hexagonal Y$_3$Zr$_3$CuTe$_2$ in P$\bar{6}$2m, No. 189; r2SCAN; d ln μ/d ln V of the magnetic moment μ 4.46; K 78.6 GPa
tetragonal ZrTi$_4$In$_3$ in P4/mmm, No. 123; r2SCAN; d ln μ/d ln V of the magnetic moment μ 2.07; K 96.5 GPa
monoclinic Y$_2$CoZn$_2$ in C2/m, No. 12; r2SCAN; d ln μ/d ln V of the magnetic moment μ 1.59; K 68.8 GPa
tetragonal Sc$_2$MnGaC in P4/mmm, No. 123; r2SCAN; d ln μ/d ln V of the magnetic moment μ 0.77; K 109 GPa
tetragonal Nb$_2$Ru$_3$In in P4/mmm, No. 123; r2SCAN; d ln μ/d ln V of the magnetic moment μ 4.92; K 214 GPa
MnNi3Cu4 in C2/m; r2SCAN; d ln μ/d ln V of the magnetic moment μ 0.62; K 173 GPa
tetragonal Y$_3$ScAg$_2$ in P4/mmm, No. 123; r2SCAN; d ln μ/d ln V of the magnetic moment μ -0.09; K 60.1 GPa
monoclinic CrZr$_2$Se$_4$ in C2/m, No. 12; r2SCAN; d ln μ/d ln V of the magnetic moment μ 0.57; K 57.5 GPa
tetragonal Ti$_2$CrPt$_9$ in P4/mmm, No. 123; r2SCAN; d ln μ/d ln V of the magnetic moment μ 0.47; K 248 GPa
Mn2TiTe6 in C2/m; r²SCAN+rVV10; d ln μ/d ln V of the magnetic moment μ 0.39; K 27.0 GPa
monoclinic Ba$_8$ZnGe$_2$ in C2/m, No. 12; r2SCAN; d ln μ/d ln V of the magnetic moment μ 0.57; K 14.9 GPa
Co2PdPt3 in P4/mmm; r2SCAN; d ln μ/d ln V of the magnetic moment μ 0.39; K 227 GPa